gallium(III) arsenide (P6₃mc), glide by [0001] on the (101̄0) slip plane, slip between atomic layers separated by 2.31 Å | HSE06 on r2SCAN geometries (remark: not checked against measurements; the true top may lie between two points) | unstable stacking fault energy (relaxed only along the normal): 1547 mJ/m²
silicon (Fd3̄m), 1/2[11̄0](111) slip, on the shuffle plane, hole density nh = 10×10²⁰ /cm³ (free carriers) | HSE06 on r2SCAN geometries (remark: not checked against measurements; the cell has little or no gap) | unstable stacking fault energy (relaxed only along the normal): 1801 mJ/m²
indium(III) arsenide (F4̄3m), 1/6[112̄](111) slip, slip between the narrowly spaced planes (glide set), 10×10²⁰ valence-band holes per cubic centimetre | r2SCAN (remark: not checked against measurements) | unstable stacking fault energy (relaxed only along the normal): 847 mJ/m² | fraction of the slip at the energy's maximum (relaxed only along the normal): 0.5 | greatest restoring stress (relaxed only along the normal): 11.23 GPa | fault energy after the whole slip (relaxed only along the normal): 27.9 mJ/m²
gallium(III) phosphide (F4̄3m), 1/2[11̄0](111) slip, shuffle set, free-electron concentration of 2×10²⁰ cm⁻³ | LDA on r2SCAN geometries (remark: not checked against measurements) | unstable stacking fault energy (relaxed only along the normal): 1368 mJ/m²
zirconium mononitride (Fm3̄m), 1/6[1̄1̄2](111) slip | r2SCAN (remark: not checked against measurements) | unstable stacking fault energy (relaxed only along the normal): 1504 mJ/m² | fraction of the slip at the energy's maximum (relaxed only along the normal): 0.58 | greatest restoring stress (relaxed only along the normal): 23.17 GPa | fault energy after the whole slip (relaxed only along the normal): 1035 mJ/m²
stannic oxide (P4₂/mnm), glide by [001] on the (110) slip plane, slip between atomic layers separated by 0.75 Å | LDA on r2SCAN geometries (remark: not checked against measurements) | unstable stacking fault energy (relaxed only along the normal): 2148 mJ/m²
cadmium sulphide (P6₃mc), 1/3[1̄21̄0](101̄0) slip, interplanar spacing at the slip plane 2.35 Å, 2% biaxial tensile strain in the slip plane | r2SCAN (remark: not checked against measurements) | unstable stacking fault energy (also relaxed sideways): 610 mJ/m² | fraction of the slip at the energy's maximum (also relaxed sideways): 0.5
hafnium disilicide (Cmcm), glide by [100] on the (001) slip plane, glide-plane interlayer distance 1.82 Å, c the shortest and b the longest cell axis | r2SCAN (remark: not checked against measurements) | unstable stacking fault energy (also relaxed sideways): 1375 mJ/m² | fraction of the slip at the energy's maximum (also relaxed sideways): 0.67
gallium antimonide (F4̄3m), 1/2[110](001) slip, slip between atomic layers separated by 1.53 Å | PBEsol on r2SCAN geometries (remark: not checked against measurements) | unstable stacking fault energy (relaxed only along the normal): 1323 mJ/m²
zinc sulphide (P6₃mc), 1/3[1̄21̄0](101̄0) slip, slip plane in the smaller of the interplanar spacings, 1.10 Å | r2SCAN (remark: not checked against measurements) | unstable stacking fault energy (relaxed only along the normal): 1205 mJ/m² | fraction of the slip at the energy's maximum (relaxed only along the normal): 0.5 | greatest restoring stress (relaxed only along the normal): 15.38 GPa
zinc telluride (F4̄3m), 1/2[110](001) slip, slip between atomic layers separated by 1.53 Å | LDA on r2SCAN geometries (remark: not checked against measurements) | unstable stacking fault energy (also relaxed sideways): 1397 mJ/m²
zinc(II) oxide (P6₃mc), 1/3[11̄00](0001) slip, glide set, free-electron concentration of 2×10²⁰ cm⁻³ | PBEsol on r2SCAN geometries (remark: not checked against measurements) | unstable stacking fault energy (relaxed only along the normal): 952 mJ/m² | fault energy after the whole slip (relaxed only along the normal): 52.4 mJ/m²